Calculated properties

| Compound | System | Theory | Remark | Result |
|---|---|---|---|---|
| SiOCH, modeled as methylated amorphous SiO2 with 2.8 Si-CH3 and 1.4 OH per nm² | reaction O-[C3H9Si]* + TiI4 → O-TiI3* + [C3H9Si]I at a full inhibitor layer of (dimethylamino)trimethylsilane (bound by SiMe3(NMe2) + H* → SiC3H9* + C2H7N; 0.7 per nm²), 1.45 nm² cell, gas at 10 Pa | transition-state theory on rev-vdW-DF2//r2SCAN+rVV10 | not checked against measurements; one patch of a glass that a learned potential made; the slab may have a lower form; with estimated vibrations | log10 of the rate constant from the adsorbed state in s⁻¹ at 400 °C -2.6 |
| a-Si3N4 with an areal density of 4.3 per nm² for NH2 and 4.3 per nm² for NH | reaction N-H* + Hf(NMe2)4 → N-Hf(NMe2)3* + HNMe2 (Hf(NMe2)4 = tetrakis(dimethylamido)hafnium) at a full inhibitor layer of octylphosphonic acid (bound by OctPO3H2 + NH2* → PC8H18O3* + NH3; 4.3 per nm²), less one molecule per cell,, 1.16 nm² cell, gas at 10 Pa | transition-state theory on HSE06-D3(BJ)//r2SCAN+rVV10 | not checked against measurements; from a constrained structure, not a true saddle; its edge-sharing tetrahedra may be unusually reactive; one patch of a glass that a learned potential made; the reference layer relaxed to a lower form; the slab has a lower form; with estimated vibrations | log10 of the rate constant from the adsorbed state in s⁻¹ at 250 °C -42.9 |
| amorphous TiO2 with 4.1 OH/nm² | reaction O-H* + Ru(EtCp)(dmpd) → O-Ru(dmpd)* + EtCpH (Ru(EtCp)(dmpd) = (2,4-dimethylpentadienyl)(ethylcyclopentadienyl)ruthenium), 1.46 nm² cell, gas at 10 Pa | transition-state theory on r2SCAN+rVV10 | this method missed its lab check on sticking probabilities; one patch of a glass that a learned potential made | log10 of the rate constant from the adsorbed state in s⁻¹ at 250 °C -3.5 |
| clean Cu(111) | reaction [C6H6N]* + NiCp2 → C5H5* + [C6H6N]Ni(C5H5) (NiCp2 = bis(cyclopentadienyl)nickel) at a full inhibitor layer of aniline (bound by aniline → C6H6N* + ½ H2; 5.4 per nm²), 1.48 nm² cell, gas at 10 Pa | transition-state theory on optB88-vdW//r2SCAN+rVV10 | not checked against measurements; a surface atom is drawn up, over an unknown barrier; from a constrained structure, not a true saddle; with estimated vibrations | log10 of the rate constant from the adsorbed state in s⁻¹ at 250 °C -12.5 |
| a-WO3 surface (4.1 OH nm⁻²) representing the native oxide of tungsten | reaction O-H* + Ru(PhEt)(Et-chd) → O-Ru(PhEt)(Et-chd·H)* (Ru(PhEt)(Et-chd) = (1-ethyl-1,4-cyclohexadiene)(ethylbenzene)ruthenium), 1.46 nm² cell, gas at 10 Pa | transition-state theory on rev-vdW-DF2//r2SCAN+rVV10 | this method missed its lab check on sticking probabilities; a higher saddle may lie on the way; a lower path may exist; an electron probably moves on adsorption; an upper limit; crowded by its periodic images; one patch of a glass that a learned potential made; the adsorbed molecule is an ion; with estimated vibrations | log10 of the rate constant from the adsorbed state in s⁻¹ at 250 °C 0.2 |
| ZnO(0001) (wurtzite, hydroxylated, bridging OH 5.6/nm²) | reaction O-H* + HfCl4 → O-HfCl3* + HCl at a full inhibitor layer of (dimethylamino)trimethylsilane (bound by SiMe3(NMe2) + H* → SiC3H9* + C2H7N; 2.8 per nm²), 1.44 nm² cell, gas at 10 Pa | transition-state theory on optB88-vdW//r2SCAN+rVV10 | not checked against measurements; a surface atom is drawn up, over an unknown barrier; from a constrained structure, not a true saddle; other bonds change too; the polar slab has an unscreened field; the top may be a constrained point on the way into the layer; with estimated vibrations | log10 of the rate constant from the adsorbed state in s⁻¹ at 250 °C 5.0 |
| clean W(110) | reaction Hf(NMe2)4 → C8H23HfN4* + H* (by C-H scission; Hf(NMe2)4 = tetrakis(dimethylamido)hafnium) at a full inhibitor layer of (3-aminopropyl)triethoxysilane (bound by APTES → SiC7H18NO2* + C2H5O*; 1.3 per nm²), 1.48 nm² cell, gas at 10 Pa | transition-state theory on optB88-vdW//r2SCAN+rVV10 | not checked against measurements; its electronic state is in doubt; the reference layer relaxed to a lower form; with estimated vibrations | log10 of the rate constant from the adsorbed state in s⁻¹ at 250 °C -8.3 |
| hydroxylated m-HfO2(-111) (2.3 terminal OH/nm², 2.3 bridging OH/nm²) | reaction Ru(tmm)(CO)3 → Ru(tmm)(CO)2* + CO (Ru(tmm)(CO)3 = tricarbonyl(trimethylenemethane)ruthenium) at a full inhibitor layer of (dimethylamino)trimethylsilane (bound by SiMe3(NMe2) + H* → SiC3H9* + C2H7N; 3.1 per nm²), less one molecule per cell,, 1.31 nm² cell, gas at 10 Pa | transition-state theory on rev-vdW-DF2//r2SCAN+rVV10 | not checked against measurements; the reference layer relaxed to a lower form; with estimated vibrations | log10 of the rate constant from the adsorbed state in s⁻¹ at 250 °C -9.3 |
| amorphous Ta2O5 with 4.7 OH per nm² | reaction O-[C5H13O2Si]* + MoCl5 → O-MoCl4* + [C5H13O2Si]Cl at a full inhibitor layer of trimethoxy(propyl)silane (bound by Si(nPr)(OMe)3 + H* → SiC5H13O2* + CH4O; 1.6 per nm²), less one molecule per cell,, 1.27 nm² cell, gas at 10 Pa | transition-state theory on optB88-vdW//r2SCAN+rVV10 | not checked against measurements; a higher saddle may lie on the way; from a constrained structure, not a true saddle; one patch of a glass that a learned potential made; the slab has a lower form; with estimated vibrations | log10 of the rate constant from the adsorbed state in s⁻¹ at 400 °C -9.8 |
| Si(110) slab with one H adsorbed on each Si atom of the top layer | reaction Si-H* + HfCl4 → Si-HfCl3* + HCl, 1.25 nm² cell, gas at 10 Pa | transition-state theory on rev-vdW-DF2//r2SCAN+rVV10 | this method missed its lab check on sticking probabilities; with estimated vibrations | log10 of the rate constant from the adsorbed state in s⁻¹ at 250 °C -7.9 |
| amorphous Al2O3 with 7.2 OH/nm² | reaction WOCl4 → WOCl3* + Cl* at a full inhibitor layer of aniline (bound by aniline + OH* → C6H6N* + H2O; 4.5 per nm²), less one molecule per cell,, 1.11 nm² cell, gas at 10 Pa | transition-state theory on HSE06-D3(BJ)//r2SCAN+rVV10 | not checked against measurements; from a constrained structure, not a true saddle; its electronic state is in doubt; one patch of a glass that a learned potential made; the slab has a lower form; with estimated vibrations | log10 of the rate constant from the adsorbed state in s⁻¹ at 400 °C -2.9 |
| clean Mo(110) | reaction [C6H17N2Si]* + Ru(tmm)(CO)3 → [C6H17N2Si]Ru(tmm)(CO)2* + CO (Ru(tmm)(CO)3 = tricarbonyl(trimethylenemethane)ruthenium) at a full inhibitor layer of bis(dimethylamino)dimethylsilane (bound by SiMe2(NMe2)2 → SiC6H17N2* + ½ H2; 2.0 per nm²), 1.54 nm² cell, gas at 10 Pa | transition-state theory on optB88-vdW//r2SCAN+rVV10 | not checked against measurements; an upper limit; from a constrained structure, not a true saddle; the true top may be higher; with estimated vibrations | log10 of the rate constant from the adsorbed state in s⁻¹ at 250 °C -5.7 |
| clean Ru(0001) | reaction Hf(MeCp)2Me2 → Hf(MeCp)2Me* + Me* (Hf(MeCp)2Me2 = dimethylbis(methylcyclopentadienyl)hafnium), 1.57 nm² cell, gas at 10 Pa | transition-state theory on optB88-vdW//r2SCAN+rVV10 | r2SCAN+rVV10 missed its lab check on sticking probabilities; a higher saddle may lie on the way; a lower path may exist; the adsorbed molecule has a nearly broken bond; with estimated vibrations | log10 of the rate constant from the adsorbed state in s⁻¹ at 250 °C 11.2 |
| hydroxylated hexagonal La2O3(0001) slab with a surface OH concentration of 10.0 nm⁻² | reaction O-H* + Hf(NMe2)4 → O-Hf(NMe2)3* + HNMe2 (Hf(NMe2)4 = tetrakis(dimethylamido)hafnium) at a full inhibitor layer of aniline (bound by aniline + OH* → C6H6N* + H2O; 3.3 per nm²), 1.20 nm² cell, gas at 10 Pa | transition-state theory on optB88-vdW//r2SCAN+rVV10 | not checked against measurements; a higher saddle may lie on the way; an unconfirmed saddle; the slab has a lower form; the surface has many forms, and lower ones may exist; with estimated vibrations | log10 of the rate constant from the adsorbed state in s⁻¹ at 250 °C -12.2 |
| bare TiN(100) | reaction GaMe3 → GaMe2* + Me* (GaMe3 = trimethylgallium) at a full inhibitor layer of butanethiol (bound by BuSH → C4H9S* + ½ H2; 5.6 per nm²), 1.78 nm² cell, gas at 10 Pa | transition-state theory on rev-vdW-DF2//r2SCAN+rVV10 | not checked against measurements; from a constrained structure, not a true saddle; its electronic state is in doubt; the inhibitors move aside, over an unknown barrier; the reference layer relaxed to a lower form; with estimated vibrations | log10 of the rate constant from the adsorbed state in s⁻¹ at 250 °C -24.8 |
| hydroxylated m-ZrO2(-111) with 4.5 bridging OH/nm² | reaction O-H* + Ru(cymene)(chd) → O-Ru(cymene)(chd·H)* (Ru(cymene)(chd) = (1,3-cyclohexadiene)(p-cymene)ruthenium), 1.33 nm² cell, gas at 10 Pa | transition-state theory on HSE06-D3(BJ)//r2SCAN+rVV10 | r2SCAN+rVV10 missed its lab check on sticking probabilities; a lower path may exist; the saddle may be that of another motion; with estimated vibrations | log10 of the rate constant from the adsorbed state in s⁻¹ at 250 °C 2.3 |
| wurtzite CoO(0001) with 5.7 bridging OH per nm² (a model of cobalt's native oxide) | reaction O-H* + Hf(NMe2)4 → O-Hf(NMe2)3* + HNMe2 (Hf(NMe2)4 = tetrakis(dimethylamido)hafnium) at a full inhibitor layer of 3-hexyne (bound by hexyne + H* → C6H11*; 2.8 per nm²), 1.40 nm² cell, gas at 10 Pa | transition-state theory on rev-vdW-DF2//r2SCAN+rVV10 | not checked against measurements; from a constrained structure, not a true saddle; this method nearly closes the oxide's gap; with estimated vibrations | log10 of the rate constant from the adsorbed state in s⁻¹ at 250 °C -29.5 |
| clean Co(0001) | reaction HfCl4 → HfCl3* + Cl* at a full inhibitor layer of trimethoxy(propyl)silane (bound by Si(nPr)(OMe)3 → SiC6H15O3* + ½ H2; 1.4 per nm²), less one molecule per cell,, 1.47 nm² cell, gas at 10 Pa | transition-state theory on optB88-vdW//r2SCAN+rVV10 | not checked against measurements; from a constrained structure, not a true saddle; with estimated vibrations | log10 of the rate constant from the adsorbed state in s⁻¹ at 250 °C 11.1 |
| dimerized Ge(100)-(2×1) surface saturated with one H atom per dimer atom | reaction AsH3 → AsH2* + H*, 1.28 nm² cell, gas at 10 Pa | transition-state theory on optB88-vdW//r2SCAN+rVV10 | r2SCAN+rVV10 missed its lab check on sticking probabilities; with estimated vibrations | log10 of the rate constant from the adsorbed state in s⁻¹ at 250 °C -5.5 |
| Si0.5Ge0.5(100)-(2×1), with one H on each dimer atom | reaction MoO2Cl2 → MoO2Cl2* (in which the surface's Ge-Si bond parts), 1.22 nm² cell, gas at 10 Pa | transition-state theory on HSE06-D3(BJ)//r2SCAN+rVV10 | r2SCAN+rVV10 missed its lab check on sticking probabilities; a spin crossing wasn't calculated; one random arrangement of the alloy; with estimated vibrations | log10 of the rate constant from the adsorbed state in s⁻¹ at 250 °C 3.0 |